Simulation summary

Calculations on TiTaBi2 (P-1) with r2SCAN+rVV10 yield a formation energy per atom of -0.1 eV atom⁻¹. With r2SCAN+U, we obtain for ZnNi3O4 (Cmmm) a formation energy per atom of -1.3 eV atom⁻¹. Calculations on NiPd6Sb (P4/nmm) with r2SCAN yield a formation energy per atom of -0.2 eV atom⁻¹. With r2SCAN, we obtain for MnRu (Pm-3m) a formation energy per atom of -0.1 eV atom⁻¹. Calculations on MgSn2Sb2 (C2) with r2SCAN yield a formation energy per atom of -0.2 eV atom⁻¹. With r2SCAN+rVV10, we obtain for In3NbS6 (R-3m) a formation energy per atom of -0.8 eV atom⁻¹. With r2SCAN, we obtain for Ba2Ag2WTe5 (R-3m) a formation energy per atom of -0.7 eV atom⁻¹. With r2SCAN, we obtain for HfTaCr4 (F-43m) a formation energy per atom of 0.1 eV atom⁻¹. Calculations on Lu2VO5 (I-4) with r2SCAN+U yield a formation energy per atom of -3.4 eV atom⁻¹. With r2SCAN+D4, we obtain for TeSe2 (P3m1) a formation energy per atom of 0.1 eV atom⁻¹. Calculations on RhNbO4 (P21212) with r2SCAN yield a formation energy per atom of -2.1 eV atom⁻¹. Calculations on Cu2ZnO2 (P41212) with r2SCAN yield a formation energy per atom of -0.9 eV atom⁻¹.